According to r²SCAN+rVV10, Sn2MoSe2Te4 in P3m1 (remark: doubtful: it includes the strain energy of another functional's geometry) has a formation enthalpy of -0.06 eV/atom.